DFT results

* (21̄5) Cd₈Al₈BiSb₇Te₈ surface (space group P1): DFT-r2SCAN E_surf 0.41 J/m²
* D019 yttrium trialuminide (space group P6₃/mmc): DFT-r2SCAN average energy of a set of vacancies 1.65 eV
* Ce₄GeTe₃ (space group I4/mmm): r²SCAN+rVV10 V/N 32.1 Å³/atom
* Hf4C3 (space group C2/c), (24-1) surface: the study of adsorption in HSE06+D4 (starting from r²SCAN's structures) CO adsorption energy (HSE06+D4) -4.053 eV